{"formula": "hydroxylated (0001) surface of α-Al2O3 with a bridging OH density of 15.3 nm⁻²", "case": "reaction Co(CO)3(NO) → Co(CO)2(NO)* + CO (neutral ligand's displacement), periodic surface cell, 1.37 nm²", "xc": "r²SCAN+rVV10", "d(Co–O) at the TS (bond formed) [Å]": 2.35, "R(Co-C) in the transition-state geometry, bond broken [Å]": 2.55, "lower limit of the transition-state imaginary frequency [cm⁻¹]": 162}